Computed values

With HSE06, we obtain for wurtzite-stannite CdCu2Se4Si (applied [100]–[001] shear of +4.5%) a calculated smallest direct gap of 1.555 eV, an energy relative to the unstrained cell of 3.238 meV/atom and a shear stress of 1.008 GPa.
Calculations on TaMoRuPt (space group Pmmm) with r²SCAN yield a density of states within about 0.2 eV of the Fermi level of 0.692 states/eV per atom, a mean Fermi velocity of 5.923 10⁵ m/s, a Drude plasma energy (mean over directions) of 7.008 eV and a resistivity times mean free path, ρλ (mean over directions) of 6.800 10⁻¹⁶ Ω m².
Calculations on Heusler AlNi2Ta (+1% equibiaxial strain in (001)) with EAM (force field) yield a lowest optical phonon at the zone centre (negative if imaginary) of 178.9 cm⁻¹.
Calculations on ScTiY (space group I4mm, no. 107) with PBEsol yield a formation energy of 0.17 eV/atom.
With WC, we obtain for Sr2InSi (space group Amm2) a density of states within about 0.2 eV of the Fermi level of 0.379 states/eV per atom and a mean Fermi velocity of 3.596 10⁵ m/s.
Calculations on Lu2NbO8V (space group I-4, no. 82) with HSE06 yield a volume of 11.8 Å³/atom.
With PBEsol, we obtain for CuNiP2Sr2 (space group P-6m2, no. 187) a volume of 19.7 Å³/atom.
Calculations on ClI (space group Cmcm, no. 63) with optB88-vdW (remark: doubtful: it relaxed to a cell whose proportions differ from the given one's by over 8%; without LO-TO splitting) yield a highest zone-center phonon of 233 cm-1.